{"compound": "hydroxylated monoclinic HfO2(-111), with 2.3 terminal OH and 2.3 bridging OH per nm²", "system": "band of the Hf-O stretch of OH bonded to two Hf (mixed with the antisymmetric Hf-O stretch of O bonded to three Hf and Mo; one mode per cell) at the reacting site after the step O-H* + MoF6 → O-MoF5* + HF, 1.3 nm² cell", "method": "rev-vdW-DF2", "remark": "not checked against measurements; other bonds also changed, which the equation doesn't show; the product may have lower forms; less sure, as it couples to atoms that were held", "IR intensity per cell with the field normal to the surface [km/mol]": 0.0}
{"compound": "amorphous SiO2 with a surface OH density of 4.1 nm⁻²", "system": "band of the O-H stretch of hydrogen-bonded OH bonded to Si (one mode per cell) at the reacting site after the step O-H* + (O)2Hf(C5H5)(NMe2)* → (O)3Hf(C5H5)* + HNMe2 (earlier: HfCp(NMe2)3 binds at O-H and loses NMe2 as HNMe2, then the grafted group loses NMe2 as HNMe2 to another O-H), lateral cell size 1.5 nm²", "method": "r²SCAN+rVV10", "remark": "not checked against measurements; one small patch, and a learned potential made the glass; the product may have lower forms", "IR intensity per cell with the field normal to the surface [km/mol]": 0.0}
{"compound": "fluorinated α-Al2O3(1-102), with 8.2 terminal F and 8.2 bridging F per nm²", "system": "band of the Al-F stretch of F bonded to Al (the higher in wavenumber of 2 such; one mode per cell), lateral cell size 1.2 nm²", "method": "r²SCAN+rVV10", "remark": "not checked against measurements", "IR intensity per cell with the field normal to the surface [km/mol]": 610}
{"compound": "H-terminated Si(110) (apart from the reaction site)", "system": "band of the wag of GeH2 bonded to Ge and Si (mixed with the bend of SiH bonded to three Si; one mode per cell) at the reacting site after the step Ge2H6(g) → Ge2H5* + H* (at two bonded surface atoms (bare Si and bare Si)), lateral cell size 1.3 nm²", "method": "r²SCAN+rVV10", "remark": "not checked against measurements; the product may have lower forms", "IR intensity per cell with the field normal to the surface [km/mol]": 40}
{"compound": "β-Si3N4(0001) functionalized with NH2 at 6.0/nm² and NH at 6.0/nm²", "system": "band of the C-H stretch of CH bonded to two C and Ru (5 modes per cell) at the reacting site after the step N-H* + RuCp2 → N-Ru(C5H5)* + CpH, lateral cell size 1.5 nm²", "method": "DFT-PBEsol", "remark": "not checked against measurements; the product may have lower forms; rough, from few k-points", "IIR per cell (in-plane, x + y) [km/mol]": 23}
{"compound": "Ru(0001) (clean)", "system": "band of the skeletal bend at N bonded to two C and two Ru (mixed with the antisymmetric Ru-N stretch of N bonded to two C and two Ru; skeletal bend at Ru bonded to N and 9 Ru; the lower in wavenumber of 2 such; one mode per cell) at the reacting site after the step Ti(NMe2)4 → Ti(NMe2)3* + NMe2*, lateral cell size 1.0 nm²", "method": "DFT-PBEsol", "remark": "not checked against measurements; the product may have lower forms", "IR intensity per cell with the field normal to the surface [km/mol]": 0.1}
{"compound": "amorphous InGaZnO4 with a surface OH density of 6.9 nm⁻²", "system": "band of the skeletal bend at OH bonded to Ga and In (mixed with the skeletal bend at C bonded to three C and N; In-O stretch of OH bonded to Ga and In; one mode per cell) at the reacting site before the step O-SiH2(NHtBu)* + H2O → O-SiH2(OH)* + tBuNH2 (earlier: SiH2(NHtBu)2 binds at O-H and loses NHtBu as tBuNH2), lateral cell size 1.2 nm²", "method": "r²SCAN+rVV10", "remark": "not checked against measurements; one small patch, and a learned potential made the glass; less sure, as it couples to atoms that were held", "IR intensity per cell with the field normal to the surface [km/mol]": 0.1}